DFT results

* TaAgO3 in R-3c, #167, point defect Ag_Ta⁰, 40-atom supercell: DFT (PBEsol) computed largest gap near E_F 1.168 eV, computed energy gap between occupied and unoccupied states 0.000 eV
* AcLa3 in Pm-3m, #221: r2SCAN meta-GGA bulk modulus K 23 GPa